[r2SCAN] Th4Ge3Sb (Cmmm): rigidity modulus = 50 GPa, E = 126 GPa
[r2SCAN+rVV10] In2GeTe (I-42d): rigidity modulus = 21 GPa, E = 54 GPa
[r2SCAN] intermetallic ScNbFe4 (F-43m): rigidity modulus = 87 GPa, E = 215 GPa
[r2SCAN] intermetallic HfMnFe4 (F-43m): rigidity modulus = 78 GPa, E = 197 GPa
[r2SCAN] Mg2HgZnS4 (I-42m): rigidity modulus = 22 GPa, E = 59 GPa
[r2SCAN+U] trirutile iron tellurate: rigidity modulus = 101 GPa, E = 260 GPa
[r2SCAN] YScZr8N10 (P4/m): rigidity modulus = 162 GPa, E = 400 GPa
[r2SCAN+rVV10] sodium silver fluoride NaAgF4 (I4/mcm): rigidity modulus = 25 GPa, E = 64 GPa
[r2SCAN] Er3OS2F3 (Cc): rigidity modulus = 62 GPa, E = 158 GPa
[r2SCAN] platinum tin technetium sulfide Pt7Sn8TcS8 (P1): rigidity modulus = 61 GPa, E = 157 GPa
[r2SCAN] Mg2Cd2TeSe3 (C2): rigidity modulus = 16 GPa, E = 42 GPa
[r2SCAN] RuBe3Cd4Sn8P16 (I-4): rigidity modulus = 33 GPa, E = 85 GPa
[r2SCAN] intermetallic Ca3Ru4Ga4 (I-43m): rigidity modulus = 42 GPa, E = 111 GPa
[r2SCAN] beta-Ti3Au: rigidity modulus = 77 GPa, E = 196 GPa
[r2SCAN+rVV10] K2Zn3Te4 (Ibam): rigidity modulus = 9 GPa, E = 25 GPa
[r2SCAN+rVV10] Mg2SnGeN4 (Pmn21): rigidity modulus = 77 GPa, E = 197 GPa
[r2SCAN] CaZnGa3 (I4mm): rigidity modulus = 41 GPa, E = 102 GPa
[r2SCAN] cobalt monophosphide (CoP) (Pnma): rigidity modulus = 119 GPa, E = 297 GPa
[r2SCAN] yttrium palladium silicide YPd2Si (Pnma): rigidity modulus = 52 GPa, E = 138 GPa
[r2SCAN+rVV10] niobium gallium germanide NbGaGe (Cmcm): rigidity modulus = 99 GPa, E = 243 GPa
[r2SCAN] Ni4Pb3Si (P21/m): rigidity modulus = 19 GPa, E = 51 GPa
[r2SCAN] Tb2SeS (R3m): rigidity modulus = 54 GPa, E = 136 GPa
[r2SCAN+D4] hexagonal GST-147: rigidity modulus = 21 GPa, E = 52 GPa
[r2SCAN+rVV10] In2Te5O13 (P-1): rigidity modulus = 32 GPa, E = 80 GPa
[r2SCAN+rVV10] intermetallic YZrSn (I4/mmm): rigidity modulus = 42 GPa, E = 107 GPa
[r2SCAN+U] lithium tungsten oxide Li7W5O16 (P-1): rigidity modulus = 46 GPa, E = 117 GPa
[r2SCAN] barium cobalt fluoride Ba2CoF6 (Cmce): rigidity modulus = 30 GPa, E = 78 GPa
[r2SCAN+rVV10] NbGeSb (P4/nmm): rigidity modulus = 95 GPa, E = 232 GPa
[r2SCAN] thallium strontium oxide Tl2SrO4 (Pnma): rigidity modulus = 45 GPa, E = 119 GPa
[r2SCAN+rVV10] strontium plumbate (SrPbO3) (Pnma): rigidity modulus = 36 GPa, E = 97 GPa
[r2SCAN+rVV10] lanthanum nickel boride La2Ni5B4 (C2/m): rigidity modulus = 72 GPa, E = 186 GPa
[r2SCAN] intermetallic Rh36PtSn23 (R3): rigidity modulus = 47 GPa, E = 128 GPa